First-principles data

compound, case, functional, remark, isotropic ⁹¹Zr hyperfine coupling a [MHz]
monoclinic zirconia, "barium substitutional on zirconium, charge -1, spin 1/2, about C1 symmetry, nucleus: Zr with 7 O at 2.01 to 2.74 Å, 2.74 Å from the atom with the most spin", DD-PBE0 on HSE06 geometries, this charge is never the stable one; the isotropic part is numerically unsure by about 3 MHz; the isotropic part lacks core polarization, 9.21